Calculated properties

MoRh8 (I4/mmm) by rev-vdW-DF2 => density of states within about 0.4 eV of the Fermi level 1.026 states/eV per atom
MnCu2O5 (C2/m), neutral Cu vacancy (4-fold site), 32-atom cell by r2SCAN+rVV10 => density of states within about 0.4 eV of the Fermi level 0.329 states/eV per atom, spin polarisation near the Fermi level 13.50 %, net spin moment of the cell 5.181 μB, largest spin moment on one atom 0.676 μB
LaO2 (P-1), Cl substituting for O (site 3 of 3), 1 in 18 by BEEF-vdW => density of states within about 0.4 eV of the Fermi level 0.638 states/eV per atom
Ni6AuIn4Bi (P-6m2), Pb substituting for In (site 2 of 3), 1 in 12 by DFT-PBEsol => density of states within about 0.4 eV of the Fermi level 0.557 states/eV per atom
Zr6TiBi2 (P-62m), Hf substitutional on Zr (Hf_Zr) (14-fold site), x_Hf = 16.7% by HSEsol => density of states within about 0.4 eV of the Fermi level 0.508 states/eV per atom
NiAg2Cu5 (Pmmm), Pt substitutional on Cu (Pt_Cu) (next to 2 Ag and 10 Cu), sublattice concentration 1/20 by TASK => density of states within about 0.4 eV of the Fermi level 0.380 states/eV per atom
LaY2Ni2Au2 (P-1) by SCAN+rVV10 => density of states within about 0.4 eV of the Fermi level 0.667 states/eV per atom
Hf3Pd3Zn2 (P63/mcm), Cu substitutional on Zn (Cu_Zn), sublattice concentration 1/8 by DFT-PBEsol (remark: doubtful: the average over energy may be far from the value at the Fermi level itself, and can even change the other way) => density of states within about 0.4 eV of the Fermi level 0.654 states/eV per atom
CaIr2In7 (I4/mmm), neutral Ir vacancy (V_Ir), supercell of 30 atoms by optB88-vdW => density of states within about 0.4 eV of the Fermi level 0.471 states/eV per atom
Ca2TiRh4As3 (P-4m2), P substitutional on As (P_As) (4-fold site), sublattice concentration 1/9 by rev-vdW-DF2 => density of states within about 0.4 eV of the Fermi level 0.606 states/eV per atom
BaCo2S3 (Cmcm) by r2SCAN+rVV10 => density of states within about 0.4 eV of the Fermi level 0.522 states/eV per atom, spin polarisation near the Fermi level 0.89 %, largest spin moment on one atom 1.963 μB
MoP2 (Cmc21) by mBEEF => density of states within about 0.4 eV of the Fermi level 0.162 states/eV per atom
PtPdAl (Pnma), Si substitutional on Al (Si_Al), sublattice concentration 1/8 by SG4 => density of states within about 0.4 eV of the Fermi level 0.337 states/eV per atom
Ca3Cu3Zn8 (C2/m), Ga substitutional on Zn (Ga_Zn) (5-fold site), sublattice concentration 1/16 by DFT-r2SCAN => density of states within about 0.4 eV of the Fermi level 0.396 states/eV per atom
NbMo2SSe5, neutral Nb on the Mo site (Nb_Mo) (next to 6 Se) in a sheet, supercell of 27 atoms by GFN1-xTB (tight binding) => density of states within about 0.4 eV of the Fermi level 0.635 states/eV per atom
Pt2Sn3 (P63/mmc), Ge substitutional on Pt (Ge_Pt), x_Ge = 25% by r2SCAN+SOC => density of states within about 0.4 eV of the Fermi level 0.384 states/eV per atom